Computed values

Crystal & Case & Method & Remark & ¹⁷O isotropic hyperfine coupling constant [MHz] & Uniaxial hyperfine constant b of the oxygen-17 nucleus (A∥ = a + 2b) [MHz] & ¹⁷O quadrupolar coupling constant C$_Q$ [MHz] & Spin density integrated over the atom's Voronoi cell [electrons] \\
\hline
ferroelectric orthorhombic hafnium oxide & N substitutional on O paired with a N substitutional on O, charge +3, spin 1/2, on the O site with 3 Hf at a mean 2.10 Å and the O site with 4 Hf at a mean 2.18 Å, about C1 symmetry, nucleus: O with 3 Hf at 2.04 to 2.16 Å, 2.62 Å from the atom with the most spin & PBEsol on HSE06 geometries & the electron may be partly the host's own & -9.06 & -4.59 & 0.76 & 0.030 \\